Computed values

crystal & space group & case & method & average DOS within approximately ±0.2 eV of the Fermi level [states/eV per atom] \\
\hline
trizinc diantimonide & C2/m & - & OFR2 & 0.036 \\
ZrAgSn & P-62m & on the lattice of ZrAgAl & LDA & 0.725 \\
TaNi7 & P-6m2 & - & mBEEF & 1.357 \\
Ti2Pd3Au4 & C2/m & on the lattice of Hf2Pd3Au4 & HISS+SOC & 0.302 \\